Computed values

At the DFT-PBEsol level, the (10-11) surface of Ac2S2Te [P-3m1] (11.1 Å film) shows a surface energy per unit area of 0.92 J m-2.
According to DFT (LDA), a Pb atom occupying a Ge lattice site (site 1 of 5) in GaGe7Ti4 [C2] (sublattice concentration 1/28) (remark: doubtful: it includes the strain energy of another functional's geometry) has a substitution energy of 1.65 eV.
At the DFT-PBEsol level, Mo8NbTa2 [C2/m] shows a density of states within about 0.4 eV of the Fermi energy of 0.528 states/eV per atom.
At the rMS-RPBEl level, the (110) surface of BaCuSn [C2/m] (8.3 Å film) shows a work function φ of 3.63 eV.